- zirconium(IV) sulfide (I41/amd, #141): PBEsol (remark: doubtful: it includes the strain energy of another functional's geometry) E_f -1.48 eV atom⁻¹ [experiment: ZrS2 (P-3m1): formation enthalpy = -138 kcal/mol (298 K)]
- ordered AlP0.5As0.5 (Cm, #8): PET-OMat-S (machine-learned potential) cell volume per atom 22.2 A^3/atom